Simulation summary

delafossite CuAlO2 [R-3m]
functional: G0W0@r2SCAN, before the exciton
theoretical band gap by G0W0, before the exciton: 3.11 eV

K$_3$PO$_4$ [Pnma]
functional: G0W0@r2SCAN, before the exciton
theoretical band gap by G0W0, before the exciton: 7.41 eV

Al$_{10}$MgO$_{16}$ [P2/m]
functional: G0W0@r2SCAN, before the exciton
theoretical band gap by G0W0, before the exciton: 7.56 eV

K2Mo2O7 [P-1]
functional: G0W0@r2SCAN, before the exciton
theoretical band gap by G0W0, before the exciton: 5.88 eV

WLa$_2$O$_6$ [I$\bar{4}$2m]
functional: G0W0@r2SCAN, before the exciton
theoretical band gap by G0W0, before the exciton: 6.43 eV

ilmenite TiMgO$_3$
functional: G0W0@r2SCAN, before the exciton
theoretical band gap by G0W0, before the exciton: 5.92 eV

WMg$_3$N$_4$ [Pmn2$_1$]
functional: G0W0@r2SCAN, before the exciton
theoretical band gap by G0W0, before the exciton: 5.26 eV

LiNbO2 [P63/mmc]
functional: G0W0@r2SCAN, before the exciton
theoretical band gap by G0W0, before the exciton: 2.50 eV